DFT results

* rhombohedral Ca3 La1 O6 Rh1 (R3̄c, No. 167): r2SCAN shifted to the HSE06 gap RI at 589 nm (polarization ⊥ c) 2.12, RI at 589 nm (along c) 2.22